Calculated properties

Task: estimate the PBE result for Au₂Ta₂P₃Cl₃ (Amm2, #38).
Answer: ΔHf -0.4 eV/atom

Q: What does PBE give for Tb₄Co₄Ge₇ (I4/mmm, #139)?
A: The ΔHf is -0.6 eV/atom.

Task: estimate the rev-vdW-DF2 result for WMoSe₂Te₂ (Pm, #6).
Answer: ΔHf -0.3 eV/atom

Q: What does PBEsol give for Sr2ScNbO6 (P4/mmm) (remark: doubtful: it includes the strain energy of another functional's geometry)?
A: The ΔHf is -3.2 eV/atom.

Task: estimate the PBEsol result for Cu2Al2S3Se (C2).
Answer: ΔHf -0.8 eV/atom

Task: estimate the PBEsol result for B₃NP₂ (Imm2, #44).
Answer: ΔHf -0.4 eV/atom

Task: estimate the PBEsol result for NaCl-type ScBi.
Answer: ΔHf -0.7 eV/atom

Task: estimate the PBEsol result for CrVO4 (Cmmm).
Answer: ΔHf -2.3 eV/atom

Task: estimate the PBE result for Na16TbNi12 (I-43m).
Answer: ΔHf 0.2 eV/atom

Task: estimate the PBEsol result for HfTaO₄ (P4/mmm, #123).
Answer: ΔHf -3.0 eV/atom

Task: estimate the PET-MAD-S 1.6 (machine-learned potential) result for GeSb2SeTe3 (R3m) (remark: doubtful: it includes the strain energy of another functional's geometry).
Answer: ΔHf 0.0 eV/atom

Task: estimate the LDA result for VCuI₂F (P2/m, #10) (remark: doubtful: it includes the strain energy of another functional's geometry).
Answer: ΔHf -0.8 eV/atom

Q: What does PBEsol give for NaGaZr2O6 (P4/mmm)?
A: The ΔHf is -2.2 eV/atom.

Task: estimate the rSCAN result for CuPt-ordered InGaAs₂ (R3m, #160).
Answer: ΔHf -0.4 eV/atom

Task: estimate the PBE result for CuGeO₂ (Cmc2₁, #36).
Answer: ΔHf -0.8 eV/atom

Q: What does LDA give for InPbS (R-3m, #166)?
A: The ΔHf is -0.3 eV/atom.

Q: What does PBEsol give for CaIn₂C₂ (P2/m, #10)?
A: The ΔHf is 0.8 eV/atom.

Q: What does PBEsol give for GaInN₂ (R-3m, #166)?
A: The ΔHf is -0.2 eV/atom.

Q: What does PET-OMat-S (machine-learned potential) give for NbInBi (Cc, #9)?
A: The ΔHf is 0.1 eV/atom.

Task: estimate the PBEsol result for YAlN2 (R-3m).
Answer: ΔHf -1.4 eV/atom

Q: What does PET-OMat-S (machine-learned potential) give for Fe₂CoPt₂Ir₃ (Pmm2, #25)?
A: The ΔHf is -0.1 eV/atom.

Task: estimate the LDA result for BaBiS₂F (P4/nmm, #129) (remark: doubtful: it includes the strain energy of another functional's geometry).
Answer: ΔHf -1.9 eV/atom

Q: What does r2SCAN give for Sb₂Se₃ (C2/m, #12) (remark: doubtful: it includes the strain energy of another functional's geometry)?
A: The ΔHf is -0.2 eV/atom.
Experimentally, Sb2Se3 (Pnma) has a formation enthalpy of -30.5 kcal/mol (298 K, high-temperature calorimetry).

Q: What does AM05 give for GaAlP2 (Pmc21) (remark: doubtful: it includes the strain energy of another functional's geometry)?
A: The ΔHf is -0.5 eV/atom.

Task: estimate the MACE-MPA-0 (machine-learned potential) result for ZrHf₃O₈ (C222, #21).
Answer: ΔHf -3.7 eV/atom

Q: What does r2SCAN give for In₅Al₂As₅Sb₂ (R3m, #160)?
A: The ΔHf is -0.4 eV/atom.

Task: estimate the vdW-DF-C09 result for GaBSb₂ (R3m, #160).
Answer: ΔHf 0.3 eV/atom

Task: estimate the revPBE result for AlRuO₃ (Pm-3m, #221) (remark: not the ground state).
Answer: ΔHf -0.9 eV/atom

Q: What does PBEsol give for RuCoNiAl₆ (P3m1, #156)?
A: The ΔHf is -0.3 eV/atom.

Task: estimate the r2SCAN result for MgZn₃O₄ (Cm, #8).
Answer: ΔHf -2.0 eV/atom

Task: estimate the PBE+U result for Ca4GdGe2Si (I4/mcm).
Answer: ΔHf -0.6 eV/atom

Task: estimate the PET-OMat-S (machine-learned potential) result for Ti₄BNS₂ (P-3m1, #164).
Answer: ΔHf -1.3 eV/atom